Crystal	Symmetry	System	Functional	Result
HfSn3Se8	P2/m	two-dimensional (2D) nanosheet, 2 monolayers	PBE+D3(BJ)	mean distance to the closest neighbouring atom 2.705 Å; thickness d from the bottommost to the topmost atom 9.316 Å; mean layer spacing 6.075 Å
WMoSi4	P21/m	(010) face, 4.5 Å slab	DFT (PBEsol)	mean distance to the closest neighbouring atom 2.527 Å; vertical distance between the film's topmost and bottommost nuclei 2.659 Å; shortest interatomic contact 2.506 Å
rocksalt TiN	Fm-3m	(110) face, 13.4 Å slab	DFT (PBEsol)	mean distance to the closest neighbouring atom 2.050 Å; vertical distance between the film's topmost and bottommost nuclei 11.83 Å; shortest interatomic contact 1.968 Å
Cu	Fm-3m	(110) face, 5.1 Å slab	DFT (PBEsol)	mean distance to the closest neighbouring atom 2.458 Å; vertical distance between the film's topmost and bottommost nuclei 3.603 Å; shortest interatomic contact 2.458 Å